DFT results

Crystal  Case  Functional  Remark  Result
*CH3CC → *CH2CC + *H on the Co/Si-terminated CoSi(100) facet  -  RPBE//rev-vdW-DF2  -  energy barrier for the surface reaction from the adsorbed initial state 1.29 eV
reaction MoCp(CO)2(NO)* → Mo(cyclo[CCHCHCHCH])(CO)2(NO)* + H* on Mo(110) precovered with 1.7 (Cp) per nm²  surface cell area 1.75 nm²  RPBE//rev-vdW-DF2  an adsorbed state may be short-lived; it may split as it lands; the barrier may be too high, as the path starts above the reactants' lowest state  energy barrier for the surface reaction from the adsorbed initial state 2.68 eV
the reaction cyclo[C(CHCH3)CHCHCHCH]* → cyclo[C(CHCH2)CHCHCHCH]* + H* on Rh(211)  -  RPBE//rev-vdW-DF2  -  energy barrier for the surface reaction from the adsorbed initial state 0.44 eV; transition-state energy referenced to the vapor-phase reactant -1.33 eV
reaction Ta((CH3)3CN)(N(CH3)2)* → Ta((CH3)3CN)* + N(CH3)2* on Si-terminated TaSi2(10-12)  -  r²SCAN+rVV10//rev-vdW-DF2  the same calculation in rev-vdW-DF2 missed its lab check; the barrier may be too low, as DFT didn't follow the whole path  energy barrier for the surface reaction from the adsorbed initial state 1.19 eV
reaction Ir(cod)(Cp)* → Ir(cyclo[CCHCHCHCH])(cod)* + H* on Ir(211)  cod: 1,5-cyclooctadiene  r²SCAN+rVV10//rev-vdW-DF2  the same calculation in rev-vdW-DF2 missed its lab check  energy barrier for the surface reaction from the adsorbed initial state 0.74 eV; transition-state energy referenced to the vapor-phase reactant -1.87 eV
C2* → 2 C* on the Ru(10-15) surface  -  RPBE//rev-vdW-DF2  -  energy barrier for the surface reaction from the adsorbed initial state 1.71 eV
bond scission of adsorbed CH2NH that gives CH2N* and H* on copper (111)  -  RPBE//rev-vdW-DF2  -  energy barrier for the surface reaction from the adsorbed initial state 1.46 eV; transition-state energy referenced to the vapor-phase reactant 1.28 eV
dissociation of adsorbed C2H2 into 2 adsorbed CH on the Al-terminated Al3Ti(110) surface  -  RPBE//rev-vdW-DF2  -  energy barrier for the surface reaction from the adsorbed initial state 0.74 eV; transition-state energy referenced to the vapor-phase reactant -0.75 eV
the reaction CH3* → CH2* + H* on Al-terminated RuAl(100) precovered with 7.4 CH3 per nm²  1.07 nm² cell  optB88-vdW//rev-vdW-DF2  the same calculation in rev-vdW-DF2 missed its lab check on clean surfaces' barriers; the layer rearranges into a higher form than its reference, and a lower one may exist  energy barrier for the surface reaction from the adsorbed initial state 1.61 eV
elementary step SiFCH3* + * → CH3* + SiF* on tetragonal MoSi2(112) with Si termination  -  optB88-vdW//rev-vdW-DF2  the same calculation in rev-vdW-DF2 missed its lab check  energy barrier for the surface reaction from the adsorbed initial state 1.27 eV
bond scission of adsorbed SiHOH that gives SiOH* and H* on tungsten (110)  -  r²SCAN+rVV10//rev-vdW-DF2  the same calculation in rev-vdW-DF2 missed its lab check  energy barrier for the surface reaction from the adsorbed initial state 0.04 eV
reaction Ni(CH2CHCH2)(Cp)* → Ni(CH2CHCH2)* + (Cp)* on Ni/Si-terminated NiSi(111) precovered with 13.0 Si per nm²  surface cell area 1.16 nm²  r²SCAN+rVV10//rev-vdW-DF2  the same calculation in rev-vdW-DF2 missed its lab check on clean surfaces' barriers; DFT didn't follow the whole path  energy barrier for the surface reaction from the adsorbed initial state 0.93 eV; Ea,rev (from separately adsorbed products) 3.13 eV; transition-state energy referenced to the vapor-phase reactant 0.33 eV
CHCO* → CH* + CO* on Co(0001)  -  optB88-vdW//rev-vdW-DF2  the same calculation in rev-vdW-DF2 missed its lab check  energy barrier for the surface reaction from the adsorbed initial state 0.42 eV
the reaction Si2* → 2 Si* on Al/Ni-terminated NiAl(110)  -  RPBE//rev-vdW-DF2  the saddle has no imaginary mode on a rigid slab; the top lies below the separated reactants or products  energy barrier for the surface reaction from the adsorbed initial state 0.32 eV
Al(CH3)Cl* dissociation into AlCl* and CH3* on the Al/Co-terminated CoAl(110) surface  -  r²SCAN+rVV10//rev-vdW-DF2  the same calculation in rev-vdW-DF2 missed its lab check; the slab's lower magnetic state isn't used  energy barrier for the surface reaction from the adsorbed initial state 0.29 eV
surface decomposition of SiHBr2* to SiBr2* + H* on the Si termination of tetragonal-phase WSi2(112)  -  rev-vdW-DF2  this method missed its lab check  energy barrier for the surface reaction from the adsorbed initial state 0.50 eV